Within HSE06 on r2SCAN geometries, β-Ga₂O₃:Ta (C2/m) with [Ta] = 1.6×10²¹ cm⁻³ (4.17% of the Ga sites) (r2SCAN cell dimensions of the dopant-free crystal, periodic neutral dopants on 6-coordinate sites with O ligands, local point group m, spin-orbit effects excluded) (remark: this method missed its lab check) is found to have a rise of the absorption edge (undoped host with as many electrons in rigid bands) of 1.395 eV, an optical effective mass (undoped host with as many electrons in rigid bands) of 0.466 m_e and a unscreened plasma energy (undoped host with as many electrons in rigid bands) of 2.17 eV.

Within optB88-vdW//rev-vdW-DF2, SiH₂Cl₂(ads) → SiHCl₂(ads) + H(ads) over EtCp-precovered (1.9 per nm²) Co/Si-terminated CoSi(100) (slab cell with a surface area of 1.56 nm²) (remark: the same calculation in rev-vdW-DF2 missed its lab check on clean surfaces' barriers; the clean surface's value is doubtful; the clean surface's cell may differ in width) is found to have an energy of the transition state less that on the clean surface, both relative to the gas of -0.24 eV.

diffusion of the N vacancy in bulk rock-salt ZrN was studied in RPBE (remark: not checked against measurements), where its migration barrier equals 3.22 eV.

Within rev-vdW-DF2, *SiF₂ → *SiF + *F on the Co/Si-terminated CoSi₂(110) facet (remark: not checked against measurements) is found to have a reaction energy (each species adsorbed separately) of -0.14 eV.

Within HSE06 (partly with r2SCAN force constants) + T-matrix and Boltzmann transport, niobium substituting for gallium in monoclinic Ga₂O₃ (octahedrally coordinated Ga site, +1 charge state, 1 unpaired electron, free-carrier scattering excluded, defect density 1×10²⁰ /cm³) (remark: the same calculation in r2SCAN missed its lab check on dopants that give free carriers; leaves out scattering by the defect's spin or reorientation) is found to have a mean phonon-defect scattering rate from the mass change alone (1.5 THz) of 0.052 ns⁻¹, a mean phonon-defect scattering rate from the mass change alone (2 THz) of 0.21 ns⁻¹, a mean phonon-defect scattering rate from the mass change alone (3 THz) of 1.6 ns⁻¹, a mean phonon-defect scattering rate from the mass change alone (4 THz) of 9.7 ns⁻¹ and a mean phonon-defect scattering rate from the mass change alone (6 THz) of 6.3 ns⁻¹.

the aqueous [Ti(H₂PO₄)₂(OH)₃(H₂O)]⁻ ion (octahedral, singlet, ligand bound by 2 phosphoryl O, protonated at phosphoryl O ×4; ligand, in any protonation state: phosphate) was studied in B3LYP-D4/C-PCM with no outer waters, where its shortest bond length from Ti to the ligand's phosphoryl O equals 2.033 Å, its longest bond length from Ti to the ligand's phosphoryl O equals 2.075 Å, its shortest bond length from Ti to hydroxide equals 1.833 Å, its longest bond length from Ti to hydroxide equals 1.915 Å and its bond length from Ti to water equals 2.207 Å.

the cleavage of the Si–O bond by aqueous HF₂⁻ in the Si(OH)₂F-OSi(OH)₃ cluster model of SiO₂ (no further explicit waters, etchant at 1 mol/L, associative path) was studied in ωB97M-V/C-PCM//B3LYP-D4 (remark: this method missed its lab check; the change with temperature is unreliable; with so few waters the barrier may be far off), where its log10 of the Eyring rate per bond in s⁻¹ (80 °C, 1 mol/L of etchant) equals 7.3.

one Ru adatom at the A step of Au(111), the step with a square microfacet was studied in transition-state theory on r2SCAN+rVV10 (remark: this method missed its lab check on barriers; the adatom is metastable, as it's lower once it enters or rearranges the surface), where its rate per path of descending the step by a hop (25 °C) equals 340 s⁻¹, its rate per path of descending the step by a hop (100 °C) equals 33000 s⁻¹, its rate per path of descending the step by a hop (250 °C) equals 6.2e+06 s⁻¹ and its rate per path of descending the step by a hop (400 °C) equals 1.1e+08 s⁻¹.

Vacancy-mediated iron diffusion in IrO₂ [#136] (substitutional on the Ir site, paired with V_Ir) was studied in PBEsol on r2SCAN geometries (remark: the same calculation in r2SCAN missed its lab check; a saddle isn't fully relaxed; a lower path may be missing), where its activation energy of diffusion at a fixed vacancy concentration equals 3.97 eV.

Within r2SCAN+rVV10, the band of the S-C stretch of CH3 bonded to S (mixed with the skeletal bend at S bonded to C and three O; one mode per cell) at the reacting site after the step OH* + MeSO3H → O3SMe* + H2O on hydroxylated monoclinic HfO2(-111), with 2.3 terminal OH and 2.3 bridging OH per nm² (1.3 nm² cell) (remark: such values missed their lab check in r2SCAN+rVV10; the product may have lower forms) is found to have a harmonic wavenumber of 780 cm-1 and a harmonic wavenumber with D in place of H of 737 cm-1.

Within RPBE, W_Mo at the (114)[11̄0] symmetric tilt grain boundary in C11b MoSi₂ (solute coverage of one atom per 0.81 nm²) (remark: not checked against measurements) is found to have a segregation energy from a substitutional site in bulk MoSi2 (negative if bound) (most stable site) of 0.01 eV.

The reaction WF6 → WF5* + F* (dissociative adsorption) on (110) face of tungsten with 0.5 monolayer of atomic oxygen in a (2×1) superstructure on threefold-coordinated hollow sites (in-plane supercell area 1.13 nm²) was studied in RPBE//r2SCAN+rVV10 (remark: not checked against measurements; a structure isn't fully relaxed), where its reaction energy (from the separated reactants to the product) equals 0.50 eV.

An In atom (bonded to 6 O; 3.93 Å from the defect) at an O vacancy (charge 0; the missing O was bonded to 2 In and 1 Zn; nearest metals In at 2.0 Å, Zn at 2.3 Å, In at 2.6 Å, Zn at 2.6 Å and In at 3.0 Å) in a-In–Ga–Zn–O with cation ratio In:Ga:Zn = 2:1:3 was studied in DFT-r2SCAN (remark: such values missed their lab check, which had only other elements; a learned potential made the glass; it may ionize in a larger cell), where its quadrupole coupling C_Q of ¹¹⁵In equals 218 MHz and its field-gradient asymmetry η equals 0.10.

Within DFT-r2SCAN, an O atom (bonded to 3 Ga; 3.58 Å from the defect) at an O vacancy (charge +2; the missing O was bonded to 1 In and 2 Ga; nearest metals In at 2.3 Å, Ga at 2.5 Å, Ga at 2.9 Å, Ga at 3.1 Å and Ga at 3.3 Å) in amorphous indium gallium oxide with an atomic In:Ga ratio of 1:5 (remark: such values missed their lab check; a learned potential made the glass; includes a lasting rearrangement of the glass) is found to have a quadrupole coupling C_Q of ¹⁷O of 5.69 MHz and a field-gradient asymmetry η of 0.48.

Within HISS, an O vacancy with added H near the interface of orthorhombic Hf0.5Zr0.5O2(100) on amorphous SiO2 (1.8 Å into the orthorhombic Hf0.5Zr0.5O2 from interface 2) (remark: one site in one model; the passivant doesn't stay bonded at the defect; its depth differs with its charge; not checked against measurements) is found to have a passivation reaction energy (negative if exothermic) exchanging atoms with H2 molecules (Fermi level at mid-gap of orthorhombic Hf0.5Zr0.5O2) of -1.16 eV.

Within TASK on r2SCAN geometries, 3C-SiC (F-43m) with Cd on 3.12% of the C sites (1.5×10²¹ cm⁻³) (periodic array of neutral dopants, at the undoped r2SCAN lattice, no spin-orbit coupling) (remark: not checked against measurements; its carriers are neither clearly free nor bound) is found to have a shift of the valence band edge on doping (aligned at the host's cores) of -0.265 eV, a spectral weight kept by the valence band edge of 82 %, a share of the valence band edge on Cd of 1.2 % and a spin splitting of the valence band edge (minority minus majority) of 0.055 eV.

Within CCSD(T)//ωB97X-D3(BJ), the gas-phase dissociative ionization e⁻ + HfCl2(OiPr) → HfCl(OiPr)⁺ + Cl + 2 e⁻ (remark: not checked against measurements) is found to have a thermochemical threshold energy at 0 K of 11.85 eV.

Within ωB97M-V/SMD//B3LYP-D4, acid hydrolysis of the Si–O bond in the SiO₂ cluster model SiF₃-OSiH₃ by aqueous H₃O⁺ (no further explicit waters, etchant at 1 mol/L, associative path) (remark: this method missed its lab check; with so few waters the barrier may be far off) is found to have a gas-phase electronic part of the Gibbs energy barrier at 25 °C of -72.6 kJ/mol, a continuum solvation part of the Gibbs energy barrier at 25 °C of 141.7 kJ/mol, a zero-point part of the Gibbs energy barrier at 25 °C of 2.7 kJ/mol, a thermal enthalpy part of the Gibbs energy barrier at 25 °C of -2.3 kJ/mol and an entropic (-TΔS) part of the Gibbs energy barrier at 25 °C of 40.3 kJ/mol.

Zinc substituting for yttrium in bixbyite Y₂O₃ (charge -2, spin 1/2, on the Y site with 6 O at a mean 2.28 Å, about C1 symmetry, nucleus: O with 1 Zn at 2.07 Å and 3 Y at 2.23 to 2.30 Å, 2.07 Å from the atom with the most spin) was studied in DD-PBE0 on HSE06 geometries (remark: this charge is never the stable one), where its isotropic ¹⁷O hyperfine coupling a equals -65.1 MHz, its axial ¹⁷O hyperfine coupling b (A∥ = a + 2b) equals -10.8 MHz, its quadrupole coupling eQVzz/h of ¹⁷O equals -3.01 MHz and its net spin on the atom (in its Voronoi cell) equals 0.080 electrons.

Within DFT-r2SCAN, an O atom (bonded to 2 In and 2 Zn; 3.16 Å from the defect) at interstitial H (charge -1; as H on metal; nearest metals Zn at 1.7 Å, In at 1.9 Å, In at 2.7 Å, In at 3.1 Å and In at 3.2 Å) in amorphous indium zinc oxide with an atomic In:Zn ratio of 2:1 (remark: not checked against measurements; a learned potential made the glass; usually not the lowest form at this charge; without the cell's charged background, about 0.2 eV higher per unit of positive charge; with the core hole its sign may differ) is found to have an initial-state O 1s binding-energy shift (relative to its element's mean in the defect-free film) of -0.16 eV and an initial-state O 1s binding-energy shift (relative to the same atom without the defect) of -0.30 eV.

The potassium interstitial in tellurobismuthite (Bi₂Te₃) was studied in r2SCAN+rVV10 with HSE06 band edges + a hydrogenic model with r2SCAN's band mass (remark: a lower state may be missing; spin-orbit coupling matters here, and is left out; this method missed its lab check), where its transition level above valence band (+1/0) equals 0.84 eV and its transition level below conduction band (+1/0) equals 0.00 eV.

The reaction Si-O + HCl → Si-Cl + H-O of one molecule with one Si-O bond in amorphous MgSiO3 (at one 1.62 Å bond picked as typical, with the attacked Si bonded to 4 O, and the leaving O to 1 Si and 2 Mg at angles of 97° and 129° to the bond, in the product) was studied in r2SCAN+rVV10 (remark: a learned potential made the glass; other bonds change too; the molecule splits at another bond first), where its Bader charge of the attacked Si equals 3.18 e, its Bader charge of the leaving O equals -1.44 e, its Bader charge of the molecule's Cl equals -0.80 e and its Bader charge of the transferred H equals 0.60 e.

Within HSE06 on r2SCAN geometries, an O atom (bonded to 4 In; 2.72 Å from the defect) at an O vacancy with one H 3.2 Å away (charge -1; as H on metal; the missing O was bonded to 4 In; the metals nearest to the vacant site are In at 1.8 Å, In at 1.8 Å, In at 2.4 Å, In at 3.8 Å and In at 3.8 Å) in amorphous In-Ga oxide (In:Ga = 3:1) (remark: such values missed their lab check; a learned potential made the glass; metals trap two of the electrons, and in HSE06 such forms are almost never as stable as charge +1) is found to have a quadrupole coupling C_Q of ¹⁷O of 0.76 MHz.

Within r2SCAN+rVV10, initially clean Si(100)-p(2×2) with buckled dimers after adsorption of 6.8 HBr molecules per nm² (1.18 nm² slab cell) (remark: a rebuilt layer, which a real surface needn't reach; from a provisional projection) is found to have a mean ICOHP of the intact back bonds to Si after the modification (surface Si bonded to 1 H of the added atoms) of -5.45 eV.